Simulation summary

bare NiSi (010) substrate (Pnma axes, b < a, c), O atom (in O3Ru; bonded to Ru, and to 2 Ni of the surface) of reacted RuO4 (split into O3Ru (on Ni and Si) and O (on Si)), coverage 0.89 per nm² / r2SCAN+rVV10 (remark: the thin slab distorts; the surface is metastable, as it has a lower form; other products may be lower) / oxygen–ruthenium bond length 1.94 Å / closest O–Ni contact distance to the surface 1.82 Å / longest O–Ni bond length to the surface 1.90 Å / height h above the top non-H atom of the adsorbate-free slab 1.4 Å
uncovered (0001) face of ruthenium, O atom (in O2Ru; bonded to Ru, and to Ru of the surface) of reacted RuO4 (split into O2Ru (on Ru) and 2 × O (on Ru)), coverage 0.99 per nm² / r2SCAN+rVV10 (remark: other products may be lower) / oxygen–ruthenium bond length 1.80 Å / r(O_ads–Ru_surf) 2.00 Å / height h above the top non-H atom of the adsorbate-free slab 2.0 Å
(111) face of silicon whose topmost atoms each carry a single hydrogen atom, O atom (bonded to Ru, and to Si of the surface; one of 2 alike) of intact adsorbed RuO4, coverage 0.87 per nm² / r2SCAN+rVV10 (remark: at best metastable, as a reacted form is lower; a bond of the surface opens) / oxygen–ruthenium bond length 1.89 Å / r(O_ads–Si_surf) 1.71 Å / height h above the top non-H atom of the adsorbate-free slab 1.8 Å
uncovered (110) face of molybdenum, O atom (in O2Ru; bonded to Ru, and to 3 Mo of the surface; one of 2 alike) of reacted RuO4 (split into ORu (on Mo) and 3 × O (on Mo)), coverage 0.89 per nm² / r2SCAN+rVV10 (remark: other products may be lower) / oxygen–ruthenium bond length 2.14 Å / closest O–Mo contact distance to the surface 2.06 Å / longest O–Mo bond length to the surface 2.18 Å / height h above the top non-H atom of the adsorbate-free slab 1.4 Å
clean amorphous InGaZnO4, O atom (bonded to Ru, and to Zn of the surface) of intact adsorbed RuO4, coverage 0.86 per nm² / r2SCAN+rVV10 (remark: one small patch, and a learned potential made the glass) / oxygen–ruthenium bond length 1.75 Å / r(O_ads–Zn_surf) 2.03 Å / height h above the top non-H atom of the adsorbate-free slab 0.3 Å
dehydrated amorphous SiO2 surface exposing strained silicon atoms and bearing 1.4 free OH groups per square nanometer, O atom (bonded to Ru, and to Si of the surface) of intact adsorbed RuO4, coverage 0.69 per nm² / r2SCAN+rVV10 (remark: one small patch, and a learned potential made the glass; the surface is metastable, as it has a lower form) / oxygen–ruthenium bond length 1.80 Å / r(O_ads–Si_surf) 1.75 Å / height h above the top non-H atom of the adsorbate-free slab 0.2 Å
bare TiN (100) substrate, O atom (in O3Ru; bonded to Ru, and to Ti of the surface; one of 3 alike) of the adsorbed product of the step RuO4 → RuO3* + O*, coverage 0.86 per nm² / r2SCAN+rVV10 (remark: may be in another magnetic state; the product may have lower forms) / oxygen–ruthenium bond length 1.99 Å / r(O_ads–Ti_surf) 1.77 Å / height h above the top non-H atom of the adsorbate-free slab 2.1 Å
uncovered (111) face of iridium, O atom (bonded to Ru, and to Ir of the surface; one of 3 alike) of intact adsorbed RuO4, coverage 0.98 per nm² / r2SCAN+rVV10 (remark: at best metastable, as a reacted form is lower) / oxygen–ruthenium bond length 1.91 Å / r(O_ads–Ir_surf) 1.90 Å / height h above the top non-H atom of the adsorbate-free slab 1.9 Å
uncovered (111) face of copper, O atom (in O3Ru; bonded to Ru, and to 3 Cu of the surface; one of 2 alike) of the adsorbed product of the step RuO4 → RuO3* + O*, coverage 1.14 per nm² / r2SCAN+rVV10 (remark: the product may have lower forms) / oxygen–ruthenium bond length 1.91 Å / closest O–Cu contact distance to the surface 1.98 Å / longest O–Cu bond length to the surface 2.14 Å / height h above the top non-H atom of the adsorbate-free slab 1.4 Å
fluorinated m-HfO2(-111) at a coverage of 18.3 F atoms nm⁻², O atom (bonded to Ru, and to Hf of the surface) of intact adsorbed RuO4, coverage 0.76 per nm² / r2SCAN+rVV10 (remark: the surface is metastable, as it has a lower form; a bond of the surface opens) / oxygen–ruthenium bond length 1.72 Å / r(O_ads–Hf_surf) 2.33 Å / height h above the top non-H atom of the adsorbate-free slab 0.1 Å
bare C54-TiSi2(001), O atom (bonded to Ru, and to Ti of the surface; one of 2 alike) of intact adsorbed RuO4, coverage 0.64 per nm² / r2SCAN+rVV10 (remark: the thin slab distorts; the surface is metastable, as it has a lower form; partly dissociated, with a bond stretched by over 18%; at best metastable, as a reacted form is lower; a bond of the surface opens) / oxygen–ruthenium bond length 2.05 Å / r(O_ads–Ti_surf) 1.73 Å / height h above the top non-H atom of the adsorbate-free slab 1.9 Å